Simulation summary

Q: What does PBEsol on rescaled r2SCAN geometries give for a substrate-free layer, 0.85 nm thick, parallel to the (100) plane of Mo₂N (I4₁/amd) (4 atomic layers) (remark: not checked against measurements)?
A: The excess energy over the bulk crystal (0 K) is 0.382 eV/atom and the excess energy per nominal surface area (0 K) is 2.20 J/m².

Task: estimate the RPBE on rescaled r2SCAN geometries result for a free-standing 0.72 nm thick (100) film of Nb3Al (Pm-3n) (5 atomic layers, both faces Al/Nb-terminated) (remark: not checked against measurements).
Answer: excess energy over the bulk crystal (0 K, surplus atoms referred to Al metal) 0.539 eV/atom and excess energy per nominal surface area (0 K, surplus atoms referred to Al metal) 1.73 J/m²

Q: What does RPBE on rescaled r2SCAN geometries give for a free-standing [100] nanowire (d = 1.86 nm) of AsTa (I4₁md) (54 atoms per repeat, as Ta27As27) (remark: not checked against measurements; partly reconstructed from the ideal cut)?
A: The excess energy over the bulk crystal (0 K) is 0.450 eV/atom and the excess energy per nominal surface area (0 K) is 1.89 J/m².

Task: estimate the r²SCAN result for a free-standing [100] nanowire (d = 1.7 nm) of PTa (I4₁md) (48 atoms per repeat, as Ta24P24) (remark: not checked against measurements; magnetic here, unlike the bulk, perhaps spuriously).
Answer: excess energy over the bulk crystal (0 K) 0.565 eV/atom and excess energy per nominal surface area (0 K) 2.44 J/m²

Task: estimate the r²SCAN result for a substrate-free layer, 0.71 nm thick, parallel to the (001) plane of Al₃Os₂ (I4/mmm) (5 atomic layers, both faces Al-terminated and cut 1.26 Å above the next Os layer) (remark: not checked against measurements).
Answer: excess energy over the bulk crystal (0 K) 0.408 eV/atom and excess energy per nominal surface area (0 K) 1.70 J/m²

Q: What does r²SCAN give for a free-standing [101̄0] nanowire (d = 0.65 nm) of Al₃Pt₂ (P3̄m1) (15 atoms per repeat, as Al9Pt6) (remark: not checked against measurements; partly reconstructed from the ideal cut)?
A: The excess energy over the bulk crystal (0 K) is 1.082 eV/atom and the excess energy per nominal surface area (0 K) is 1.76 J/m².

Task: estimate the PBEsol on rescaled r2SCAN geometries result for a free-standing [21̄1̄0] nanowire (d = 0.6 nm) of Al₃Ir (P6₃/mmc) (8 atoms per repeat, as Al6Ir2) (remark: not checked against measurements).
Answer: excess energy over the bulk crystal (0 K) 1.295 eV/atom and excess energy per nominal surface area (0 K) 2.05 J/m²

Q: What does r²SCAN give for a substrate-free layer, 0.89 nm thick, parallel to the (0001) plane of Re (P6₃/mmc) (4 atomic layers) (remark: not checked against measurements)?
A: The excess energy over the bulk crystal (0 K) is 0.551 eV/atom and the excess energy per nominal surface area (0 K) is 2.68 J/m².

Task: estimate the GGA-PBEsol result for a free-standing 0.73 nm thick (110) film of Ni (Fm-3m) (6 atomic layers) (remark: not checked against measurements).
Answer: excess energy over the bulk crystal (0 K) 0.476 eV/atom and excess energy per nominal surface area (0 K) 2.70 J/m²

Q: What does r²SCAN give for a substrate-free layer, 1.75 nm thick, parallel to the (112) plane of NbP (I4₁md) (16 atomic layers, unlike faces with the top one Nb-terminated) (remark: not checked against measurements; magnetic here, unlike the bulk, perhaps spuriously)?
A: The excess energy over the bulk crystal (0 K) is 0.247 eV/atom and the excess energy per nominal surface area (0 K) is 2.16 J/m².

Q: What does RPBE on rescaled r2SCAN geometries give for a substrate-free layer, 0.94 nm thick, parallel to the (112) plane of Al₃Hf (I4/mmm) (D022 structure, 4 atomic layers) (remark: not checked against measurements)?
A: The excess energy over the bulk crystal (0 K) is 0.320 eV/atom and the excess energy per nominal surface area (0 K) is 1.38 J/m².

Task: estimate the PBEsol on rescaled r2SCAN geometries result for a substrate-free layer, 3.03 nm thick, parallel to the (101̄0) plane of CW (P6̄m2) (24 atomic layers, unlike faces with the top one C-terminated) (remark: not checked against measurements).
Answer: excess energy over the bulk crystal (0 K) 0.171 eV/atom and excess energy per nominal surface area (0 K) 4.01 J/m²

Task: estimate the r²SCAN result for a substrate-free layer, 3.03 nm thick, parallel to the (0001) plane of NTa (P6̄m2) (21 atomic layers, both faces Ta-terminated) (remark: not checked against measurements; magnetic here, unlike the bulk, perhaps spuriously).
Answer: excess energy over the bulk crystal (0 K, surplus atoms referred to Ta metal) 0.148 eV/atom and excess energy per nominal surface area (0 K, surplus atoms referred to Ta metal) 3.34 J/m²

Task: estimate the PBEsol on rescaled r2SCAN geometries result for a substrate-free layer, 1.68 nm thick, parallel to the (100) plane of PtSi (Pnma) (24 atomic layers, both faces Si-terminated and cut 0.96 Å above the next Pt layer) (remark: not checked against measurements).
Answer: excess energy over the bulk crystal (0 K) 0.192 eV/atom and excess energy per nominal surface area (0 K) 1.73 J/m²

Q: What does r²SCAN give for a substrate-free layer, 1.84 nm thick, parallel to the (001) plane of PdSi (Pnma) (24 atomic layers, both faces Si-terminated and cut 0.73 Å above the next Pd layer) (remark: not checked against measurements)?
A: The excess energy over the bulk crystal (0 K) is 0.168 eV/atom and the excess energy per nominal surface area (0 K) is 1.67 J/m².

Q: What does PBEsol on rescaled r2SCAN geometries give for a substrate-free layer, 0.41 nm thick, parallel to the (112̄0) plane of Al₃Cu₂ (P3̄m1) (2 atomic layers) (remark: not checked against measurements)?
A: The excess energy over the bulk crystal (0 K) is 0.515 eV/atom and the excess energy per nominal surface area (0 K) is 1.17 J/m².

Task: estimate the RPBE on rescaled r2SCAN geometries result for a free-standing 1.07 nm thick (001) film of TiSi2 (Cmcm) (6 atomic layers) (remark: not checked against measurements).
Answer: excess energy over the bulk crystal (0 K) 0.239 eV/atom and excess energy per nominal surface area (0 K) 1.42 J/m²

Task: estimate the r²SCAN result for a substrate-free layer, 2.8 nm thick, parallel to the (001) plane of Al₃Zr (I4/mmm) (D023 structure, 19 atomic layers, both faces Al-terminated and cut 2.14 Å above the next Al/Zr layer) (remark: not checked against measurements).
Answer: excess energy over the bulk crystal (0 K, surplus atoms referred to Al metal) 0.109 eV/atom and excess energy per nominal surface area (0 K, surplus atoms referred to Al metal) 1.42 J/m²

Task: estimate the r²SCAN result for a free-standing 1.03 nm diameter [2-1-10] nanowire of Ti (P63/mmc) (14 atoms per repeat) (remark: not checked against measurements; magnetic here, unlike the bulk, perhaps spuriously).
Answer: excess energy over the bulk crystal (0 K) 0.887 eV/atom and excess energy per nominal surface area (0 K) 2.11 J/m²

Q: What does RPBE on rescaled r2SCAN geometries give for a substrate-free layer, 1.06 nm thick, parallel to the (110) plane of Al₂Au (Fm3̄m) (5 atomic layers) (remark: not checked against measurements)?
A: The excess energy over the bulk crystal (0 K) is 0.225 eV/atom and the excess energy per nominal surface area (0 K) is 1.03 J/m².